First-principles data

Calculations on BiSb$_{3}$Se$_{2}$Te$_{3}$S (Cm) with PBE+D4 yield an energy relative to the composition-weighted average of BiSb$_{3}$Se$_{2}$Te$_{4}$ and BiSb$_{3}$Se$_{2}$S$_{4}$ in their Cm forms of 2.611 meV per atom.